Q: What does DFT-r2SCAN give for KCaBi (F-43m, no. 216)?
A: The computed band gap is 1.35 eV.

Task: estimate the DFT-r2SCAN result for Nb3Ru3Sb2As (P3m1, no. 156).
Answer: magnetization M 0.00 Bohr magnetons per atom

Q: What does DFT-PBE give for AuPS4 (P-1)?
A: The crystallographic density Dx is 2.74 g/cm³, the E_hull (compound itself excluded from the hull) is -58 meV/atom and the cohesive energy Ec is 3.32 eV atom⁻¹.

Q: What does r²SCAN+U give for K2NiF4-type K2FeF4?
A: The magnetization M is 0.00 Bohr magnetons per atom.